Computed values

According to r²SCAN, Si on Ga's site with added H near the interface of Al2O3 on GaN(0001) (0.9 Å into the GaN from interface 1, the Ga face, (0001), of GaN against Al2O3) (remark: one site in one model; not checked against measurements) has a binding energy (bound if positive) versus interstitial H at a depth of 5.1 Å in GaN, Fermi energy at the CBM of GaN of 1.21 eV.